wurtzite BeO (P63mc), vacancy of Be next to a vacancy of O, charge 0, atom: Be with 3 O at 1.54 to 1.56 Å, 2.0 Å from the defect
functional: r2SCAN ΔSCF
remark: such values missed their lab check, which had only other elements
E_B(Be 1s) − E_B(Be 1s, perfect crystal): 0.89 eV
initial-state contribution to the Be 1s core-level shift relative to the perfect crystal: 0.65 eV
screening contribution to the Be 1s binding-energy shift with respect to the pristine crystal: 0.24 eV